| Crystal | Method | Remark | Result |
|---|---|---|---|
| Ga₉Se₉₁ glass | r²SCAN+rVV10 | a learned potential made the glass | mass density ρm 4.295 g/cm^3; Young's modulus (Y) 13.534 GPa; average bond distance 2.375 Å; formation energy per atom (E_form) -0.054 eV per atom |
| Al₀.₄₅Y₀.₂₄Si₀.₁₉Hf₀.₁₂OxNy glass (N/(N+O) = 0.19) | r²SCAN+rVV10 | a learned potential made the glass | dens. 4.50 g/cm^3 |
| S₂₈Se₅₂Si₂₀ glass | a learned potential | - | ρ_mass 2.887 g/cm^3; total atomic number density 31.239 atoms/nm³; average coordination 2.405 |
| Ga₁₅Ge₂₇Se₅₁Si₇ glass | a learned potential | - | ρ_mass 4.479 g/cm^3; total atomic number density 37.303 atoms/nm³; average coordination 3.161 |